Compound & Space group & Case & Method & Remark & Result \\
\hline
tetragonal CsNaCdSe2 & I-4m2, No. 119 & - & GGA-PBEsol & - & heat of formation -0.9 eV per atom \\
cubic ZrPt4Sn & F-43m, No. 216 & on the lattice of ZrNi4Sn & r²SCAN & without LO-TO splitting & maximum zone-center phonon frequency (no LO-TO splitting) 443 cm⁻¹ \\
trigonal TlCdRhF6 & P312, No. 149 & - & r²SCAN & - & cell volume per atom 18 Å³ per atom \\
monoclinic Ag2Ga2GeO6 & C2/m, No. 12 & at 6 GPa & GGA-PBEsol & - & cell volume per atom 12 Å³ per atom \\
trigonal TiPdTe4 & P-3m1, No. 164 & - & GGA-PBEsol & - & elastic modulus C44 23.29 GPa; ρ_0λ averaged over transport directions 30.13 10⁻¹⁶ Ω m²; ρλ figure of merit for basal-plane transport 23.90 10⁻¹⁶ Ω m²; ρ_0 × λ (∥ c) 63.02 10⁻¹⁶ Ω m²; Poisson's ratio (Hill) 0.277; longitudinal sound velocity v_l (polycrystalline) 3.311 km s⁻¹ \\
MgGa2Se4 & P-42m & - & PET-OMAD-S+D3(BJ) (machine-learned potential) & - & cell volume per atom 24 Å³ per atom \\
monoclinic LaYTa2O8 & P2, No. 3 & - & LDA & - & computed E_g (direct) 4.124 eV \\
orthorhombic HfTiZn4 & Pmmm, No. 47 & - & SevenNet-l3i5 (machine-learned potential) & without LO-TO splitting & maximum zone-center phonon frequency (no LO-TO splitting) 238 cm⁻¹ \\
rhombohedral Hf2CTe & R-3m, No. 166 & - & PET-MAD-S 1.6 (machine-learned potential) & - & bulk modulus B 138 GPa \\
monoclinic MoTlOCl4 & C2, No. 5 & +0.75% biaxial strain in the (100) plane & rVV10 & without LO-TO splitting & maximum zone-center phonon frequency (no LO-TO splitting) 844 cm⁻¹ \\
monoclinic In2GaBi3 & Cm, No. 8 & - & GGA-PBEsol & - & electronic density of states near the Fermi level (within about 0.2 eV) 0.426 states/eV per atom \\
Sc2ZrO & Cmmm & - & r2SCAN+rVV10 & - & electronic density of states near the Fermi level (within about 0.2 eV) 0.877 states/eV per atom; average band velocity magnitude at E_F 3.060 10⁵ m/s \\